{"formula": "amorphous InGaZnO4 (cooled at 270 K/ps)", "case": "O atom (bonded to 1 In and 3 Zn at 1.97 to 2.11 Å), defect-free, quenched sample 6", "xc": "DFT-r2SCAN", "remark": "such values missed their lab check; a learned potential made the glass", "¹⁷O quadrupolar coupling constant C_Q [MHz]": 1.57, "η (EFG)": 0.56}